Compound  Theory  Remark  ΔE_form (ref. Rh(s), CH₄(g), H₂O(g), H₂(g)) [eV]
Rh(CH₂CHCH)(CO)₂ on Rh(211)  optB88-vdW//rev-vdW-DF2  the same calculation in rev-vdW-DF2 missed its lab check  3.69